r²SCAN predicts that Mo2IrRh5 (Amm2) has a lattice parameter a of 4.346 Å, a unit cell dimension b of 5.460 Å and a unit cell dimension c of 9.482 Å. r²SCAN gives RuRhCo3 (Cm) a lattice parameter a of 8.219 Å, a unit cell dimension b of 3.644 Å, a unit cell dimension c of 5.818 Å, a density ρ of 10.20 g/cm³, a mean nearest-neighbour distance of 2.556 Å and a cell angle beta (conventional cell) of 134.7 °. r²SCAN+D3(BJ) predicts that MoOCl4 (I4) has a lattice parameter a of 8.330 Å and a unit cell dimension c of 4.035 Å. r²SCAN gives the point defect Al_Ga in ZrNbGa (I4/mmm) (1 of 10 replaced) a lattice parameter a of 3.859 Å, a unit cell dimension c of 15.26 Å, a mean dopant-site bond length (CN = 9) of 2.833 Å and a change in average atomic volume of 0.292 %. GGA-PBEsol predicts that Sn substituting for Al in Cr2AlC (R-3m) (1 in 7) has a lattice parameter a of 2.829 Å, a unit cell dimension c of 19.31 Å, a mean dopant-site bond length (CN = 12) of 2.814 Å and a change in average atomic volume of 1.670 %. r²SCAN gives the point defect Lu_La (8-fold site) in LaTaN2O (Pmc21) (1 of 8 replaced) a lattice parameter a of 8.113 Å, a unit cell dimension b of 5.683 Å, a unit cell dimension c of 5.700 Å, a mean dopant-site bond length (CN = 8) of 2.579 Å and a change in average atomic volume of -1.386 %. r²SCAN gives CoNi2Te2 (Ibam) a lattice parameter a of 5.990 Å, a unit cell dimension b of 10.44 Å, a unit cell dimension c of 5.178 Å, a density ρ of 8.852 g/cm³, a mean nearest-neighbour distance of 2.467 Å and a minimum interatomic distance of 2.458 Å. r²SCAN gives As substituting for Te in AgInSeTe (R3m) (1 in 7) a lattice parameter a of 4.442 Å, a unit cell dimension c of 21.61 Å, a mean dopant-site bond length (CN = 4) of 2.498 Å and a change in average atomic volume of -1.809 %. r²SCAN gives the point defect N_C (site 5 of 7) in Hf2Ta2V3C7 (R3m) (x_N = 14.3%) a lattice parameter a of 3.109 Å, a unit cell dimension c of 52.68 Å, a mean dopant-site bond length (CN = 6) of 2.216 Å and a change in average atomic volume of -0.503 %. r²SCAN gives P substituting for Se (next to 4 Hg) in BeHg4Se5 (I-4) (5% P) a lattice parameter a of 9.376 Å, a unit cell dimension c of 5.968 Å, a mean dopant-site bond length (CN = 4) of 2.448 Å and a change in average atomic volume of -0.725 %. r²SCAN gives the point defect Si_Al in Ta2AlC MAX phase (1 of 8 replaced) a lattice parameter a of 3.082 Å, a unit cell dimension c of 13.81 Å, a mean dopant-site bond length (CN = 12) of 2.939 Å and a change in average atomic volume of -0.612 %. r²SCAN gives the point defect Hg_Ag (10-fold site) in SrAgO2 (C2/m) (1 of 6 replaced) a lattice parameter a of 7.248 Å, a unit cell dimension b of 9.582 Å, a unit cell dimension c of 3.586 Å and a change in average atomic volume of 0.997 %. r²SCAN+D3(BJ) predicts that the point defect Si_Ga in In5GaSe3S3 (P3m1) (1 of 4 replaced) has a lattice parameter a of 3.911 Å, a unit cell dimension c of 24.59 Å, a mean dopant-site bond length (CN = 4) of 2.442 Å and a change in average atomic volume of 0.180 %. r²SCAN+D3(BJ) gives Hf4S2Se5Te (P3m1) a lattice parameter a of 3.742 Å and a unit cell dimension c of 24.86 Å. r²SCAN predicts that the point defect In_Sn in CaLa2CSn (P2/m) (1 of 6 replaced) has a lattice parameter a of 5.063 Å, a unit cell dimension b of 5.206 Å, a unit cell dimension c of 5.207 Å, a mean dopant-site bond length (CN = 12) of 3.642 Å and a change in average atomic volume of 0.128 %. r²SCAN predicts that the point defect Mo_W (3-fold site) in HfWN2 (P-6) (x_Mo = 16.7%) has a lattice parameter a of 5.232 Å, a unit cell dimension c of 5.820 Å, a mean dopant-site bond length (CN = 3) of 2.022 Å and a change in average atomic volume of -0.078 %.